{"compound": "monoclinic HfO2", "space_group": "P21/c", "system": "Al on Hf's site next to interstitial Cu, charge +1, spin 1/2, about C1 symmetry", "method": "r2SCAN on HSE06 geometries", "summed spin population Σρ(Al) [electrons]": 0.00, "summed spin population Σρ(Cu) [electrons]": 0.59, "summed spin population Σρ(Hf) [electrons]": -0.01, "summed spin population Σρ(O) [electrons]": 0.41}
{"compound": "bare tetragonal SrTiO3(001), TiO2-ended, after 7.4 O per nm² were each replaced by 2 F", "system": "surface unit cell of 1.21 nm²", "method": "r2SCAN+rVV10", "remark": "a rebuilt layer, which a real surface needn't reach; from a provisional projection; the slab may be too thin", "average Sr-O back-bond ICOHP before surface modification (bonds that stay intact, surface Sr that receives 1 added F) [eV]": -0.57, "back-bond strength as mean ICOHP after modification, intact Sr–O bonds of surface Sr bonded to 1 added F [eV]": -0.55}